Q: What does r²SCAN give for As4 Ga1 In3 [#221] (remark: doubtful: the cell and its end members may not have kept one structure)?
A: The energy of mixing from InAs and GaAs in the Fm-3m structure is 29.20 meV/atom.